Simulation summary

## a-Se42As39S19
r²SCAN+rVV10 results
remark: a learned potential made the glass; this method failed its lab check; its conductivities tend to be low
Allen–Feldman (AF) thermal conductivity at T = 300 K: 0.147 W/m·K
thermal diffusivity α at 300 K: 0.107 mm²/s